First-principles data

2H-MoTe2 (P63/mmc) with Hf on 4.17% of the Mo sites (5.4×10²⁰ cm⁻³), bulk layered crystal, periodic array of neutral dopants, at the undoped r2SCAN+rVV10 lattice, site symmetry mm2, no spin-orbit coupling
functional: LAK on r2SCAN+rVV10 geometries
remark: not checked against measurements; another form is close in energy, and other methods may prefer it; other states lie between the host-like edges
calculated HOMO–LUMO gap of the doped supercell over the sampled k-points: 0.237 eV

C-doped AlSb (F-43m, 2.7×10²⁰ cm⁻³, 1.56% of Al sites substituted), without spin-orbit coupling, r2SCAN+rVV10 cell size and shape kept as before doping, periodically spaced neutral dopants
functional: TASK on r2SCAN geometries
remark: not checked against measurements; a negative gap means that bands overlap
calculated HOMO–LUMO gap of the doped supercell over the sampled k-points: -0.071 eV

4H polytype of SiC (P6₃mc) with vanadium substituted for 2.78% of its carbon atoms (1.3×10²¹ dopants per cm³), ordered neutral dopants, h site next to 4 Si, undoped-host r2SCAN lattice, site symmetry Cs, no SOC
functional: TASK on r2SCAN geometries
remark: not checked against measurements; another form is close in energy, and other methods may prefer it; other states lie between the host-like edges
calculated HOMO–LUMO gap of the doped supercell over the sampled k-points: 0.760 eV

β-Ga2O3 (C2/m) with P on 4.17% of the Ga sites (1.6×10²¹ cm⁻³), periodic array of neutral dopants, site beside 4 O, at the undoped r2SCAN lattice, site symmetry m, no spin-orbit coupling
functional: r²SCAN
remark: not checked against measurements; another form is close in energy, and other methods may prefer it
calculated HOMO–LUMO gap of the doped supercell over the sampled k-points: 0.988 eV

arsenic-doped R3m InGaZnO$_4$ with a dopant concentration of 1.4×10²¹ cm⁻³ (11.1% of the indium sites), layered Ga/Zn ordering, periodically repeated neutral impurities of C$_s$ symmetry, r2SCAN lattice of the pure host crystal, spin-orbit coupling not included
functional: HSE06 on r2SCAN geometries
remark: not checked against measurements; another form is close in energy, and other methods may prefer it
calculated HOMO–LUMO gap of the doped supercell over the sampled k-points: 2.084 eV